crystal & case & functional & remark & result \\
\hline
amorphous Ga-Zn oxide (Ga:Zn = 5:1) & Ga atom (bonded to 4 O; 2.69 Å from the defect) at an O vacancy holding two H (charge +2; as one H on metal and a hydroxyl; the missing O was bonded to 3 Ga; nearest metals Ga at 1.8 Å, Ga at 2.0 Å, Ga at 2.2 Å, Ga at 3.1 Å and Zn at 3.6 Å) & HSE06 on r2SCAN geometries & such values missed their lab check; a learned potential made the glass & quadrupole coupling C_Q of ⁷¹Ga 10.4 MHz \\
amorphous In-Ga-Zn oxide (In:Ga:Zn = 1:4:1) & Ga atom (bonded to 4 O; 4.00 Å from the defect) at an O vacancy (charge +2; the missing O was bonded to 3 Ga; nearest metals Ga at 1.7 Å, Ga at 2.3 Å, Ga at 2.3 Å, Ga at 3.4 Å and Ga at 3.6 Å) & r²SCAN & such values missed their lab check; a learned potential made the glass & quadrupole coupling C_Q of ⁷¹Ga 12.7 MHz; field-gradient asymmetry η 0.80 \\
amorphous In-Ga oxide (In:Ga = 1:2) & Ga atom (bonded to 5 O at 1.89 to 1.97 Å), defect-free, quenched sample 3 & r²SCAN & such values missed their lab check; a learned potential made the glass & quadrupole coupling C_Q of ⁷¹Ga -9.8 MHz; field-gradient asymmetry η 0.83 \\
non-crystalline In-Ga oxide of metal composition In:Ga = 3:1 & Ga atom (with a share of the trapped electrons; neighbours O at 1.85, 1.90 and 1.92 Å; nearest metal Ga at 3.06 Å; 1.7 Å from the defect) at an O vacancy (charge 0; the missing O was bonded to 2 In and 2 Ga; nearest metals Ga at 1.7 Å, In at 2.3 Å, Ga at 2.4 Å, In at 2.5 Å and Ga at 3.5 Å) & HSE06 on r2SCAN geometries & such values missed their lab check; a learned potential made the glass; the structure isn't a minimum in HSE06; it may ionize in a larger cell & quadrupole coupling C_Q of ⁷¹Ga 11.1 MHz; field-gradient asymmetry η 0.30 \\
amorphous Ga-Zn oxide (Ga:Zn = 1:2) & Ga atom (bonded to 4 O; 3.40 Å from the defect) at an O vacancy holding one H (charge -1; as H on metal; the missing O was bonded to 2 Ga and 1 Zn; nearest metals Zn at 1.8 Å, Ga at 1.9 Å, Ga at 2.1 Å, Zn at 2.7 Å and Ga at 3.4 Å) & HSE06 on r2SCAN geometries & such values missed their lab check; a learned potential made the glass; metals trap two of the electrons, and in HSE06 such forms are almost never as stable as charge +1 & quadrupole coupling C_Q of ⁷¹Ga -12.5 MHz \\
a-In–Ga–Zn–O with cation ratio In:Ga:Zn = 1:3:2 & Ga atom (neighbours O at 1.84, 1.85 and 1.85 Å; H at 1.56 Å; nearest metal Ga at 2.96 Å; 1.56 Å from the defect) at interstitial H (charge -1; as H on metal; nearest metals Ga at 1.6 Å, Zn at 1.8 Å, Ga at 3.1 Å, In at 3.2 Å and Ga at 3.3 Å) & LAK on r2SCAN geometries & such values missed their lab check; a learned potential made the glass; usually not the lowest form at this charge; the sign means little, as η is near 1 & quadrupole coupling C_Q of ⁷¹Ga 22.1 MHz; field-gradient asymmetry η 0.91 \\
non-crystalline Ga2O3 & Ga atom (bonded to 4 O at 1.79 to 1.93 Å) (the higher in coupling of 2 such), defect-free, melt-quenched sample 6 & r²SCAN & such values missed their lab check; a learned potential made the glass & quadrupole coupling C_Q of ⁷¹Ga 21.1 MHz; field-gradient asymmetry η 0.61 \\
a-In–Ga–Zn–O with cation ratio In:Ga:Zn = 2:3:1 & Ga atom (bonded to 4 O; 3.71 Å from the defect) at interstitial H (charge -1; as a hydroxyl; nearest metals Ga at 2.4 Å, Zn at 2.6 Å, In at 2.8 Å, Ga at 3.0 Å and Ga at 3.1 Å) & r²SCAN & such values missed their lab check; a learned potential made the glass; metals trap two of the electrons, and in HSE06 such forms are almost never as stable as charge +1; includes a lasting rearrangement of the glass & quadrupole coupling C_Q of ⁷¹Ga 13.7 MHz; field-gradient asymmetry η 0.53 \\
non-crystalline Ga-Zn oxide of metal composition Ga:Zn = 2:1 & Ga atom (bonded to 4 O; 3.65 Å from the defect) at an O vacancy (charge +2; the missing O was bonded to 2 Ga and 1 Zn; nearest metals Ga at 2.3 Å, Zn at 2.3 Å, Ga at 2.4 Å, Ga at 3.1 Å and Ga at 3.4 Å) & LAK on r2SCAN geometries & such values missed their lab check; a learned potential made the glass & quadrupole coupling C_Q of ⁷¹Ga 20.9 MHz \\
non-crystalline In-Ga oxide of metal composition In:Ga = 2:1 & Ga atom (bonded to 5 O; 2.74 Å from the defect) at interstitial H (charge +1; as a hydroxyl; nearest metals In at 2.5 Å, In at 2.7 Å, Ga at 2.7 Å, In at 2.7 Å and In at 2.9 Å) & LAK on r2SCAN geometries & such values missed their lab check; a learned potential made the glass & quadrupole coupling C_Q of ⁷¹Ga -11.4 MHz \\
non-crystalline In-Ga oxide of metal composition In:Ga = 1:5 & Ga atom (bonded to 4 O; 3.97 Å from the defect) at an O vacancy (charge +2; the missing O was bonded to 1 In and 2 Ga; nearest metals Ga at 2.5 Å, In at 2.7 Å, In at 3.4 Å, Ga at 3.6 Å and Ga at 3.7 Å) & LAK on r2SCAN geometries & such values missed their lab check; a learned potential made the glass; includes a lasting rearrangement of the glass & quadrupole coupling C_Q of ⁷¹Ga 8.4 MHz \\
non-crystalline InGaZnO4 & Ga atom (bonded to 5 O; 3.59 Å from the defect) at an O vacancy holding one H (charge -1; as H on metal; the missing O was bonded to 1 In, 1 Ga and 1 Zn; nearest metals Ga at 1.7 Å, Zn at 1.7 Å, In at 2.4 Å, Ga at 2.6 Å and In at 2.9 Å) & r²SCAN & such values missed their lab check; a learned potential made the glass; it may ionize in a larger cell; metals trap two of the electrons, and in HSE06 such forms are almost never as stable as charge +1; the sign means little, as η is near 1 & quadrupole coupling C_Q of ⁷¹Ga -10.8 MHz; field-gradient asymmetry η 0.93 \\
non-crystalline Ga-Zn oxide of metal composition Ga:Zn = 1:1 & Ga atom (bonded to 4 O; 3.77 Å from the defect) at an O vacancy holding one H (charge -1; as H on metal; the missing O was bonded to 2 Ga and 1 Zn; nearest metals Ga at 1.2 Å, Ga at 1.7 Å, Zn at 2.7 Å, Ga at 3.5 Å and Zn at 3.6 Å) & HSE06 on r2SCAN geometries & such values missed their lab check; a learned potential made the glass; metals trap two of the electrons & quadrupole coupling C_Q of ⁷¹Ga 12.7 MHz \\
a-In–Ga–Zn–O with cation ratio In:Ga:Zn = 1:2:1 & Ga atom (bonded to 4 O; to 5 O without the defect; 4.00 Å from the defect) at an O vacancy holding one H (charge -1; as H on metal; the missing O was bonded to 2 Ga and 1 Zn; nearest metals Ga at 1.4 Å, Ga at 2.1 Å, Zn at 2.6 Å, Ga at 2.9 Å and Ga at 3.1 Å) & HSE06 on r2SCAN geometries & such values missed their lab check; a learned potential made the glass; it may ionize in a larger cell; metals trap two of the electrons, and in HSE06 such forms are almost never as stable as charge +1 & quadrupole coupling C_Q of ⁷¹Ga 15.5 MHz \\
non-crystalline In-Ga oxide of metal composition In:Ga = 1:1 & Ga atom (bonded to 6 O; 3.87 Å from the defect) at interstitial H (charge -1; as H on metal; nearest metals Ga at 1.5 Å, In at 2.3 Å, Ga at 3.2 Å, In at 3.3 Å and Ga at 3.3 Å) & r²SCAN & such values missed their lab check; a learned potential made the glass; usually not the lowest form at this charge & quadrupole coupling C_Q of ⁷¹Ga 6.1 MHz; field-gradient asymmetry η 0.65 \\
amorphous In-Ga-Zn oxide (In:Ga:Zn = 5:1:3) & Ga atom (neighbours O at 1.80, 1.85, 1.87 and 1.89 Å; nearest metal Ga at 3.25 Å; 2.45 Å from the defect) at interstitial H (charge +1; as a hydroxyl; nearest metals In at 2.5 Å, Ga at 2.5 Å, Zn at 2.9 Å, In at 2.9 Å and In at 3.1 Å) & r²SCAN & such values missed their lab check; a learned potential made the glass; includes a lasting rearrangement of the glass & quadrupole coupling C_Q of ⁷¹Ga -15.5 MHz; field-gradient asymmetry η 0.66 \\
a-In–Ga–Zn–O with cation ratio In:Ga:Zn = 5:1:6 & Ga atom (bonded to 3 O; to 4 O without the defect; 1.53 Å from the defect) at an O vacancy holding one H (charge -1; as H on metal; the missing O was bonded to 1 In, 1 Ga and 2 Zn; nearest metals Ga at 1.5 Å, Zn at 1.9 Å, In at 2.0 Å, Zn at 2.7 Å and Zn at 2.8 Å) & HSE06 on r2SCAN geometries & such values missed their lab check; a learned potential made the glass; it may ionize in a larger cell; metals trap two of the electrons, and in HSE06 such forms are almost never as stable as charge +1 & quadrupole coupling C_Q of ⁷¹Ga 15.7 MHz \\